Calculated properties

clinohedrite (CaZnSiO4·H2O)
functional: r2SCAN meta-GGA
nearest neighbours (H–O): 0.99 Å
nearest neighbours (Si–O): 1.62 Å
nearest neighbours (Zn–O): 1.94 Å
nearest neighbours (Ca–O): 2.30 Å

MoCrO3 (R-3)
functional: r2SCAN+U
nearest neighbours (Cr–O): 1.97 Å
nearest neighbours (Mo–O): 2.11 Å